r²SCAN+rVV10 run on C16H12Cl2CoN8 [P-1] finished: hole mass (along b) = 1.2 m_e